r²SCAN run on GeF3 in P21 finished: heat of formation = -2.43 eV atom⁻¹
r²SCAN run on BaTl3 in P63/mmc finished: heat of formation = -0.39 eV atom⁻¹
r²SCAN run on Cs2PtP2 in Cmcm finished: heat of formation = -0.69 eV atom⁻¹
r2SCAN+rVV10 run on Rb2ZrAs2 in P-3m1 finished: heat of formation = -0.69 eV atom⁻¹
r²SCAN run on LaRh2Si2 in I4/mmm finished: heat of formation = -1.12 eV atom⁻¹
r²SCAN run on Yb3InN in Pm-3m finished: heat of formation = -1.00 eV atom⁻¹
r²SCAN run on NaZn4N3 in R-3m finished: heat of formation = -0.07 eV atom⁻¹
r²SCAN run on Lu2RuZn in Amm2 finished: heat of formation = -0.38 eV atom⁻¹
r2SCAN+rVV10 run on AgCaF3 in R3c finished: heat of formation = -2.95 eV atom⁻¹
r2SCAN+rVV10 run on Cd2TeSe in P-4m2 finished: heat of formation = -0.61 eV atom⁻¹
r²SCAN run on mullite-type Bi2Al4O9 finished: heat of formation = -2.67 eV atom⁻¹
r²SCAN run on PdBi2 in Fm-3m finished: heat of formation = -0.21 eV atom⁻¹
r²SCAN run on TaNbSn in Cmcm finished: heat of formation = -0.11 eV atom⁻¹
HSE06 run on Ba2B3S6Br in P-6 finished: heat of formation = -1.23 eV atom⁻¹
r²SCAN run on Li2PdF in R-3m finished: heat of formation = -1.74 eV atom⁻¹
r2SCAN+rVV10 run on BaCdAsI in P-3m1 finished: heat of formation = -1.22 eV atom⁻¹
r²SCAN run on W2B7 in P63/mmc finished: heat of formation = -0.26 eV atom⁻¹
PBEsol run on Ca3In in Pm-3m finished: heat of formation = -0.24 eV atom⁻¹
r2SCAN+rVV10 run on BaPb2BrF5 in P4/mmm finished: heat of formation = -2.92 eV atom⁻¹
PBE run on KICl2 in R-3m finished: heat of formation = -1.11 eV atom⁻¹
r²SCAN run on SrCN2 in I4/mcm finished: heat of formation = -0.95 eV atom⁻¹; vs observed: SrCN2 (phase not stated): formation enthalpy = -72.5 kcal/mol (298 K)
r2SCAN+rVV10 run on AgAlI4 in Cmcm finished: heat of formation = -0.58 eV atom⁻¹
r2SCAN+rVV10 run on Zn2NBr in Pna21 finished: heat of formation = -0.52 eV atom⁻¹
r2SCAN+rVV10 run on RaPoO3 in Imma finished: heat of formation = -1.99 eV atom⁻¹